r²SCAN+rVV10 predicts that the reaction Ge-H* + HfCl4 → Ge-HfCl3* + HCl on Si0.5Ge0.5(100)-(2×1) with the dangling bond of each dimer atom saturated by one H (1.22 nm² surface unit cell) (remark: one random arrangement of the alloy) has a length of the new Hf-Ge bond in the product of 2.65 Å.
r²SCAN+rVV10 gives the reaction Hf(NMe2)4 → Hf(NMe2)3* + NMe2* (dissociative adsorption) on bare p(2×2) reconstruction of Ge(100), dimers buckled (surface cell area 1.28 nm²) a length of the new Hf-Ge bond in the product of 2.69 Å and a length of the new N-Ge bond in the product of 1.88 Å.